First-principles data

OFR2 run on SnZnSe₂ (tin zinc selenide) (P6₃mc, #186), neutral Vac_Sn, 32-atom simulation cell, with respect to the elemental phases (remark: doubtful: it includes the strain energy of another functional's geometry) finished: formation energy = 1.9 eV
GLLB-SC run on MoTe2 (P-6m2), sheet, 2 layers finished: calculated band gap = 1.5 eV; vs measured: MoTe2 (phase not stated): optical gap = 1.1 eV (monolayer, direct gap)
HSE06 run on Pd₃Ge₄ (palladium germanide) (R3̄m, #166), Co_Pd (next to 7 Ge and 1 Pd), 1 of 12 replaced finished: density of states within about 0.4 eV of the Fermi level = 0.297 states/eV per atom
vdW-DF-cx run on Sc₂InAl₃N₆ (scandium indium aluminum nitride) (P3̄m1, #164), B_Al (site 2 of 2), 1 of 12 replaced (remark: doubtful: it includes the strain energy of another functional's geometry) finished: substitution energy = 4.3 eV
r²SCAN run on CuSiAsS (R3m), (11-20) surface, 5.6 Å film finished: mean distance to the nearest neighbour = 2.212 Å, distance between the film's outermost nuclei = 4.221 Å, shortest distance between two atoms = 2.093 Å
r2SCAN+D3(BJ) run on Hf₄ZrSTe₉ (Cm, #8), 2D sheet, 1-layer finished: density of states within about 0.2 eV of the Fermi level = 0.165 states/eV per atom
LDA run on intermetallic PdAuIn₂ (P4/mmm, #123), (110) surface plane, t_film = 9.4 Å finished: density of states within about 0.2 eV of the Fermi level = 0.393 states/eV per atom
HSE12 run on ScPd₅S (scandium palladium sulfide) (P4/mmm, #123), neutral Vac_Pd (11-fold site), supercell of 28 atoms finished: density of states within about 0.4 eV of the Fermi level = 0.264 states/eV per atom
r²SCAN run on Cs₂KCdF₆ (cesium potassium cadmium fluoride) (C2/m, #12), neutral K_Cs, supercell of 30 atoms finished: density of states within about 0.4 eV of the Fermi level = 0.558 states/eV per atom
PBEsol run on intermetallic Au₄Cu₂Li₂Zn (C2/m, #12) finished: volume = 14 Å³/atom
r2SCAN+rVV10 run on BaSrCrO₄ (barium strontium chromium oxide) (P2₁/m, #11) finished: largest spin moment on one atom = 1.545 μB
r²SCAN run on intermetallic Ca₃Pd₄Bi₂ (C2/m, #12) finished: volume = 24 Å³/atom
r2SCAN+D3(BJ) run on Cd₂Hg₂S₃Se (Pm, #6) finished: calculated widest gap near the Fermi level = 0.406 eV, calculated gap between filled and empty levels = 0.406 eV
r²SCAN run on intermetallic ZrTi₃Ni₈ (Immm, #71) finished: formation energy = -0.4 eV/atom
LDA run on AlB2-type ZrB2 (P6/mmm), Co substituting for Zr, 1 in 8 finished: density of states within about 0.4 eV of the Fermi level = 0.247 states/eV per atom, spin polarisation near the Fermi level = -16.95 %, net spin moment of the cell = 1.233 μB, largest spin moment on one atom = 1.038 μB
HSE06 run on intermetallic Ni₂AgSn₄ (R3̄m, #166), (0001) surface plane, t_film = 8.8 Å finished: density of states within about 0.2 eV of the Fermi level = 0.564 states/eV per atom
r²SCAN run on Ti4CoIr3Ge4 (Pm) finished: volume = 15 Å³/atom
HSE06 run on Mg8Bi (I4/mmm), (100) surface, 9.7 Å film finished: calculated band gap = 0.0 eV
vdW-DF-cx run on intermetallic Sr₃Mg₃CdLa (I4mm, #107) finished: density of states within about 0.4 eV of the Fermi level = 0.882 states/eV per atom
PBEsol run on intermetallic Mg₃La₂Zn₃ (R3m, #160) finished: lowest optical phonon at the zone centre (negative if imaginary) = 65.10 cm⁻¹
HISS run on Pd₅Ag₂Te (palladium silver telluride) (I4mm, #107), Br_Te, 1 of 4 replaced finished: density of states within about 0.4 eV of the Fermi level = 0.267 states/eV per atom
r²SCAN run on Ta₄MnSi (tantalum manganese silicide) (P4/mcc, #124), (101) surface plane, t_film = 7.8 Å finished: density of states within about 0.2 eV of the Fermi level = 0.835 states/eV per atom
rMS-RPBEl run on intermetallic BaAu (Pnma, #62), (100) surface plane, t_film = 4.1 Å (remark: doubtful: it includes the strain energy of another functional's geometry) finished: surface energy = 0.5 J/m2
HSE06 run on intermetallic Ba₂MgBi₂ (Ibam, #72) finished: calculated band gap = 1.1 eV